DFT results

Crystal; Case; Functional; Minimum Te–Cl Wiberg bond order; Maximum Te–Cl bond order (Wiberg)
aqueous species TeCl5⁻; spin singlet, distorted square-pyramidal coordination; ωB97M-V/SMD//B3LYP-D4 with no outer waters; 0.52; 0.82